Formula; Symmetry; Functional; Calculated energy band gap [eV]
Ge3Te4S2; Fdd2; HSE06; 1.76
Ag2AlO2; P-3m1, No. 164; r²SCAN; 0.00
TlGeTe2; P2_1/c, No. 14; G0W0 with spin-orbit coupling; 0.98
CaCoTi2O6; P42/nmc; HSE06; 3.00
Li3Ca4NbSi4; P-43m, No. 215; r²SCAN; 0.40
Rb2HgZn2GeTe6; P2_1, No. 4; HSE06; 0.87
Pb2HfGeO6; R3m; HSE06; 3.89
ordered Mg0.125Hg0.5Cd0.375; I4/mmm, No. 139; r²SCAN; 0.00